DFT-LDA run on triclinic GaPO2S2 (P1, triclinic), neutral Cu_i center, 36-atom host supercell (remark: doubtful) finished: net spin moment of the cell = 0.001 μB, largest spin moment on one atom = 0.000 μB
GW (G0W0@PBEsol) run on rhombohedral SrLaAsS (R3m, rhombohedral) finished: calculated smallest direct gap = 1.454 eV
GGA-PBEsol run on tetragonal ThFe2Ge2 (I4/mmm, tetragonal) finished: density of states within about 0.4 eV of the Fermi level = 0.792 states/eV per atom
vdW-DF-cx run on monoclinic Sc4PSe2S (P2/m, monoclinic), neutral S_i center, 32-atom host supercell finished: density of states within about 0.4 eV of the Fermi level = 0.434 states/eV per atom
GGA-PBEsol run on TaPt (P4/nmm), neutral Ta vacancy, 32-atom cell, Pt-rich finished: formation energy = 2.45 eV
r2SCAN meta-GGA run on stannite Cu2HgGeS4, Hf_Cu center, substituted fraction x = 1/8 finished: calculated widest gap near the Fermi level = 0.314 eV, calculated gap between filled and empty levels = 0.000 eV [expt.: undoped Cu2HgGeS4 (high-temperature orthorhombic, Pmn21): band gap = 1.6 eV]
SevenNet-l3i5+D3(BJ) (machine-learned potential) run on Cd8O2SeS5 (Pm) finished: bulk modulus = 64 GPa
r2SCAN+rVV10 run on tetragonal Nb5Fe4Si4 (I4/m, tetragonal), neutral V_Si center, 26-atom host supercell finished: density of states within about 0.4 eV of the Fermi level = 0.576 states/eV per atom, spin polarisation near the Fermi level = -2.53 %, net spin moment of the cell = 18.48 μB, largest spin moment on one atom = 2.641 μB
GGA-PBEsol run on rhombohedral MnHfF6 (R-3, rhombohedral), Nb_Hf center, substituted fraction x = 1/4 finished: net spin moment of the cell = 21 μB, largest spin moment on one atom = 4.365 μB
MS0 run on orthorhombic BaAu2SnS4 (I222, orthorhombic), (010) face, slab thickness = 11.5 Å finished: ionization potential = 6.06 eV
GGA-PBEsol run on Y2Ge (P31m), Pb substituting for Ge (site 2 of 2), 1 in 9 finished: substitution energy = 0.66 eV
DFT-LDA run on stannite Cu2HgSiTe4, W_Hg center, substituted fraction x = 1/4 (remark: doubtful: it includes the strain energy of another functional's geometry) finished: substitution energy = 3.53 eV
mBEEF run on monoclinic Zr2NiCu (P21/m, monoclinic), (010) face, slab thickness = 6.2 Å finished: calculated band gap = 0.00 eV
SOGGA run on tetragonal aluminium antimonide (P42/mnm, tetragonal), (101) face, slab thickness = 11.3 Å (remark: doubtful: it includes the strain energy of another functional's geometry) finished: surface energy = 0.57 J/m2
HSE12s run on triclinic Ba4Sr4Ca5 (P-1, triclinic), neutral Ca_Ba center, 26-atom host supercell finished: density of states within about 0.4 eV of the Fermi level = 1.177 states/eV per atom
r2SCAN meta-GGA run on orthorhombic Hf2PdSi2 (Immm, orthorhombic) finished: density of states within about 0.4 eV of the Fermi level = 0.494 states/eV per atom
GGA-PBEsol run on orthorhombic iron disilicide (Cmce, orthorhombic), Pb_Fe center (site 1 of 2), substituted fraction x = 1/8 finished: calculated gap between filled and empty levels = 0.000 eV
GGA-PBEsol run on tetragonal HfTi4N4 (I4/m, tetragonal), neutral Ti_Hf center, supercell size: 36 atoms, reference: pure elements finished: formation energy = -0.25 eV
SCAN+rVV10 run on monoclinic Cs6P2Se5S (Cm, monoclinic) (remark: doubtful: it includes the strain energy of another functional's geometry) finished: formation energy = -1.06 eV/atom
r2SCAN meta-GGA run on rhombohedral potassium lanthanum sulfide (R-3m, rhombohedral), (11-20) face, slab thickness = 10.6 Å finished: ionization potential = 4.49 eV
r2SCAN meta-GGA run on orthorhombic Ba2Sr3Pd (Immm, orthorhombic), (100) face, slab thickness = 4.4 Å finished: surface energy = 0.48 J/m2
DD-r2SCANH run on orthorhombic HfGeSi2O8 (Cmm2, orthorhombic), S_O center (next to 1 Ge, 1 Hf and 1 Si), substituted fraction x = 1/16 finished: calculated widest gap near the Fermi level = 5.532 eV, calculated gap between filled and empty levels = 5.532 eV
GGA-PBEsol run on tetragonal CoPd8 (I4/mmm, tetragonal), neutral B_i center, 27-atom host supercell finished: density of states within about 0.4 eV of the Fermi level = 1.271 states/eV per atom, largest spin moment on one atom = 2.172 μB
BLYP run on rhombohedral AISe (R-3m, rhombohedral), Mn_Ag center, 14.3% Mn substitution (remark: doubtful: the moment doesn't fit the electron count, so bands are partly filled on this k-mesh) finished: net spin moment of the cell = 4.945 μB, largest spin moment on one atom = 4.457 μB
GGA-PBEsol run on Hf2NiCu3Al2 (P3m1), (11-20) surface, 4.1 Å film finished: work function = 4.37 eV
rVV10 run on monoclinic TiMo3S2Te6 (Pm, monoclinic) finished: density of states within about 0.4 eV of the Fermi level = 0.411 states/eV per atom
r2SCAN meta-GGA run on orthorhombic Mg2ZrIr3 (Cmmm, orthorhombic), (010) face, slab thickness = 6.7 Å finished: work function = 4.53 eV
r2SCAN meta-GGA run on orthorhombic CoNi2 (Immm, orthorhombic), (001) face, slab thickness = 3.7 Å (remark: doubtful: it includes the strain energy of another functional's geometry) finished: surface energy = 2.50 J/m2
v2-sregTM run on tetragonal Co4NiSi10 (I4/mmm, tetragonal) finished: density of states within about 0.4 eV of the Fermi level = 0.292 states/eV per atom
r2SCAN meta-GGA run on monoclinic YZrSe3 (P21/m, monoclinic) finished: shortest distance between two atoms = 2.645 Å
GGA-PBEsol run on SrCaGe (F-43m), (110) surface, 5.2 Å film finished: ionization potential = 2.87 eV
SG4 run on orthorhombic ordered ZrIn0.5Al0.5 (Pmmm, orthorhombic) finished: transverse speed of sound in a polycrystal = 2.828 km/s, elastic Debye temperature = 345.2 K